Computed values

Ga₅AlN₃Sb₃ (R3) by GGA-PBE -> E_f 0.09 eV/atom
Al₅N₂Sb₂As (C2) by PET-MAD-S 1.6 (machine-learned potential) -> E_f -0.53 eV/atom
MnFe₆Co (P4/mmm) by PET-OMat-S (machine-learned potential) -> E_f 0.02 eV/atom
TlAsI₄ (Cmmm) by GGA-PBE (remark: doubtful: it includes the strain energy of another functional's geometry) -> E_f -0.40 eV/atom
Ge₇C₃ (Imm2) by r²SCAN (remark: doubtful: it includes the strain energy of another functional's geometry) -> E_f 0.45 eV/atom
W₃CrN₄ (P3m1) by GGA-PBEsol (remark: doubtful: it includes the strain energy of another functional's geometry) -> E_f -0.32 eV/atom
Re4S5Se3 (Pm) by vdW-DF-cx (remark: doubtful: it includes the strain energy of another functional's geometry) -> E_f -0.39 eV/atom
HfZrI₄Cl₄ (P2) by SevenNet-l3i5+D3(BJ) (machine-learned potential) -> E_f -1.57 eV/atom
TiWO₅ (Pmm2) by WC -> E_f -2.51 eV/atom
Hf₃ZrCN₃ (Pm) by GGA-PBEsol -> E_f -1.67 eV/atom
WMo₃Te₈ (P6̄m2) by PET-OMat-S (machine-learned potential) (remark: doubtful: it includes the strain energy of another functional's geometry) -> E_f -0.22 eV/atom
MoSi2-type Au₂Al by GGA-PBE (remark: doubtful: it includes the strain energy of another functional's geometry) -> E_f -0.34 eV/atom [expt.: Au2Al (γ): formation enthalpy -104.7 kJ/mol]